Task: estimate the rev-vdW-DF2 result for an ordered monolayer of C6H6O (R-OH → RO* + ½ H2, R = phenyl) on adsorbate-free Al(111) surface (3.63 molecules per nm², 1 per cell) (remark: this kind of calculation missed its lab check; such changes were mostly too negative; a thicker slab binds a little more weakly).
Answer: work function difference (coated minus uncoated) 0.43 eV

Q: What does optB88-vdW on rev-vdW-DF2 geometries give for an ordered monolayer of the carboxylic acid C12H24O2 (R-COOH → RCOO* + H*, R = undecyl, H* on a surface anion) on bare wurtzite ZnO(10-10) (3.98 molecules per nm², 2 per cell) (remark: this kind of calculation missed its lab check; such changes were mostly too negative)?
A: The change in work function after coating, taken as the vacuum-level step with band bending neglected is -0.67 eV.